Simulation summary

Formula	System	Method	Remark	Base-10 logarithm of the binding constant K at 25 °C
[Ga(H₂O)₆]³⁺(aq) + C₄H₄O₄²⁻(aq) ⇌ [Ga(C₄H₄O₄)(H₂O)₅]⁺(aq) + H₂O	ligand, in any protonation state: succinate	PBE0-D3(BJ)/SMD//B3LYP-D4 with 12 explicit outer waters	the same calculation in ωB97M-V/SMD missed its lab check; the method's mean absolute error on like measurements is 2.2 log units	9.0